Simulation summary

DFT-r2SCAN predicts that MgCuZn [Imma] has a density of states within about 0.4 eV of the Fermi level of 0.239 states/eV per atom.
optB88-vdW predicts that neutral interstitial N in TiHfCN [R3m, no. 160] (28-atom simulation cell) has a density of states within about 0.4 eV of the Fermi level of 0.275 states/eV per atom.
LAK predicts that a neutral Al-on-Ni antisite in Ni4Al3Sn [Im-3m, no. 229] (32-atom simulation cell) has a density of states within about 0.4 eV of the Fermi level of 0.294 states/eV per atom.
DFT-PBEsol gives a neutral vacancy on the P sublattice in NiAsP [Pca21, no. 29] (24-atom simulation cell) a density of states within about 0.4 eV of the Fermi level of 0.287 states/eV per atom.
DFT-r2SCAN gives Ni-site Pd in CoNiAl2 [P2/m, no. 10] (1 out of 8) a density of states within about 0.4 eV of the Fermi level of 0.534 states/eV per atom, a spin polarisation near the Fermi level of -32.85 %, a net spin moment of the cell of 8.061 μB and a largest spin moment on one atom of 1.092 μB.
DFT-PBE gives N-site O (next to 6 Ti) in Ti2NbN3 [P-3m1, no. 164] (1 out of 12) a density of states within about 0.4 eV of the Fermi level of 0.444 states/eV per atom.
DFT-PBE gives ordered Ta0.5Nb0.5P [P-6m2, no. 187] a density of states within about 0.4 eV of the Fermi level of 0.534 states/eV per atom.
DFT-PBE gives Cu substituting for Zn in YPtZn [I4mm] (11.1% Cu) a density of states within about 0.4 eV of the Fermi level of 0.392 states/eV per atom.